DFT results

With HSE06-D3(BJ)//r2SCAN+rVV10, we obtain for the reaction O-SiH(OH)2* + H2O → O-Si(OH)3* + H2 (co-reactant's ligand exchange; following O-H* + SiH(NMe2)3 → O-SiH(NMe2)2* + HNMe2 and then O-SiH(NMe2)2* + H2O → O-SiH(NMe2)(OH)* + HNMe2 and then O-SiH(NMe2)(OH)* + H2O → O-SiH(OH)2* + HNMe2; the grafted Si is bonded to one O of the surface) on α-cristobalite SiO2(101) with 4.9 single silanols per nm² (1.63 nm² cell) a lowest unoccupied energy level of the product slab with respect to vacuum, without any gaseous by-product of -1.30 eV.
With LDA on r2SCAN+rVV10 geometries, we obtain for a free-standing (100) film of 6 cation layers cut from antipolar orthorhombic (Pbca) HfO2 (indexed on a 10.0 × 5.2 × 5.0 Å cell, with 1 × (O added as a peroxide) on each face per 26 Å² cell) (remark: not checked against measurements; the bare film is only metastable) a surface peroxide formation energy E_f per extra O atom (bare slab reference, O2 reservoir, negative if favorable) of -0.039 eV.